Computed values

[r²SCAN] ordered MgGeAs0.5P1.5 (C2, #5): formation energy from the elements = -0.39 eV per atom
[rVV10] Ti2RuPtGa2 (P-6m2, #187): atomic volume = 15.5 Å3/atom
[r²SCAN] zinc-blende AlN: length of lattice vector a = 4.370 Å, mass density = 3.262 g/cm³, nearest-neighbor distance averaged over all atoms = 1.892 Å, min. N–1NN distance = 1.892 Å, distance from N to its farthest first-shell neighbor = 1.892 Å [lab value: a = 4.38 Å (zincblende); AlN (P63mc): density = 3.24 g/cm³]
[PET-MAD-S 1.6+D3(BJ) (machine-learned potential)] Ga3AlBP5 (R3m, #160): incompressibility = 94 GPa
[SevenNet-0 (machine-learned potential)] HfZrMoZn (P4mm): incompressibility = 118 GPa
[r²SCAN] phenacite-type Ge3N4, [1-100]–[11-20] shear strain: +3.6%: calculated minimum direct energy gap = 2.637 eV
[r²SCAN] RbAlS2 (C2/c, #15): average high-frequency dielectric constant = 3.228, mean long-wavelength refractive index = 1.797
[optB88-vdW] La2PtCuC (P4/mmm, #123) (remark: doubtful: it includes the strain energy of another functional's geometry): formation energy from the elements = -0.43 eV per atom
[GGA-PBEsol] AgCaAsS4 (I-4, #82): conduction-band effective mass = 0.31 m_0
[GGA-PBEsol] TiFeCoSi (F-43m, #216), ε_biax = +1.5% in the (001) plane: atomic volume = 11.4 Å3/atom
[optB88-vdW] TiTaN2 (P-3m1, #164), with the lattice vectors of HfTaN2: D(E) averaged from about 0.2 eV below to about 0.2 eV above EF = 0.613 states/eV per atom, Fermi velocity averaged over the Fermi surface = 3.214 10⁵ m/s
[HSE06+D3(BJ)] Mo3S4SeTe (Cm), at 6 GPa: calculated minimum direct energy gap = 1.750 eV
[r²SCAN] Mn2Co2HfZrSi4 (C222): D(E) averaged from about 0.4 eV below to about 0.4 eV above EF = 0.722 states/eV per atom, highest Γ-point phonon frequency of the simulation cell = 481.0 cm-1
[r²SCAN] HfMnPdRh (F-43m, #216): atomic volume = 16.2 Å3/atom
[PET-MAD-S 1.6 (machine-learned potential)] ScZrZnCd (I4/mmm, #139): Hill shear modulus = 27.27 GPa, E_VRH = 73.66 GPa, elastic stiffness constant C11 = 131.9 GPa, elastic stiffness constant C12 = 37.80 GPa, elastic stiffness constant C13 = 77.90 GPa, elastic stiffness constant C33 = 88.41 GPa
[rev-vdW-DF2] V5Ni (Cmmm, #65): D(E) averaged from about 0.2 eV below to about 0.2 eV above EF = 1.253 states/eV per atom